{"compound": "AlAs6In6P", "space_group": "Imm2, #44", "system": "silicon on the arsenic site (site 3 of 3), 1 out of 12", "method": "r2SCAN", "substitution energy E_sub [eV]": 1.79}
{"compound": "Cd2HgSe2Te", "space_group": "Imm2", "system": "(010) surface, 11.1 Å film", "method": "HSE06", "electron affinity χ [eV]": 4.29}